| Formula | Symmetry | System | Theory | Calculated VBM–CBM gap [eV] | experiment |
|---|---|---|---|---|---|
| rubidium magnesium silver telluride RbMgAgTe₂ | Cmme, orthorhombic | - | DD-r2SCANH | 3.5 | - |
| C₂H₆Br₅SeTa | Cmc2₁, orthorhombic | at a pressure of 2 GPa | rVV10 | 1.7 | - |
| NaCl-type CdSe | - | +1.8% [110]/[001] shear strain | DFT (PBEsol) | 0.0 | unstrained CdSe (α, P63mc): band gap = 1.74 eV (298 K) |
| Cs₂Pb₂STe₂ | C2/m, monoclinic | - | CAM-B3LYP | 3.6 | - |
| HfZr3Ti4Ge4 | Amm2 | - | BEEF-vdW | 0.0 | - |
| covellite CuS | P63/mmc | - | HSE12 | 0.0 | - |
| SnCl₃Br | Pmn2₁, orthorhombic | - | HSE06+D3(BJ) | 4.2 | - |
| MnGe2O5 | P-1 | on the lattice of HgGe2O5 | GW (G0W0@HSE06) | 4.0 | - |